First-principles data

1. pair of neutral Be and Kr atoms in vacuum, lowest electronic state found, interaction energy divided by the bare nuclear Coulomb repulsion: scalar-relativistic r²SCAN (remark: not checked against measurements) screening function at r = 0.1 Å 0.483, screening function at r = 0.125 Å 0.418, screening function at r = 0.15 Å 0.362, screening function at r = 0.2 Å 0.277, screening function at r = 0.25 Å 0.220, screening function at r = 0.3 Å 0.181
2. α-quartz SiO2, pair made of the H interstitial and an O-site vacancy, charge -1, C1 symmetry, local vibrational mode: the highest of 2, mainly a stretch of Si-H: RPBE at r²SCAN's lattice harmonic vibrational frequency 1986 cm^-1